O-site N dopant in amorphous InGaZnO (In/Ga/Zn = 5/1/3), on O site, pre-defect bond distances 2.06 Å to Zn and 2.09/2.12/2.46 Å to In
functional: DD-PBE0
remark: a learned potential made the glass; not checked against measurements, and a related check on crystals missed; one site in one model
reaction energy for filling the oxygen vacancy with ½N2 (charge state 0 → -1, Fermi level at the CBM, negative if favorable): 0.81 eV